In3 cluster on defective freestanding 1L-MoS2, with 1 of every 16 top-face S atoms missing, lowest form found, unreacted with the surface; r²SCAN+rVV10 (remark: this method missed its lab check; a much lower form may have been missed; the flat form isn't level); binding energy per atom against free atoms (positive if bound): 2.38 eV
a 3-atom Ni cluster on Si(100)-(2×1), with one H on each dimer atom, lowest form found, including any reaction with the surface; rev-vdW-DF2 (remark: the same calculation in r2SCAN+rVV10 missed its lab check; an atom lies within the surface; it reacts with the surface, and a lower structure may well be missing; the program warned about an electronic state); binding energy per atom against free atoms (positive if bound): 4.13 eV